Simulation summary

At the optB88-vdW on rev-vdW-DF2 geometries level, an ordered monolayer of the carboxylic acid C5H10O2 (R-COOH → RCOO* + H*, R = butyl, H* on a surface anion) on uncovered (10-10) surface of hexagonal wurtzite-type ZnO (molecular coverage 3.98 nm⁻², 2 per periodic cell) (remark: this kind of calculation missed its lab check; such changes were mostly too negative) shows a work function change upon coating (vacuum level shift, no band bending) of -0.55 eV.
At the r²SCAN+rVV10 on rev-vdW-DF2 geometries level, an ordered monolayer of the phosphonic acid C11H26NO3P (R-PO(OH)2 → RPO3H* + ½ H2, R = 11-aminoundecyl) on bare (111)-oriented gold surface (molecular coverage 4.58 nm⁻², 1 per periodic cell) (remark: this kind of calculation missed its lab check; such changes were mostly too negative; without the herringbone reconstruction) shows a work function shift relative to the uncoated surface of -0.98 eV.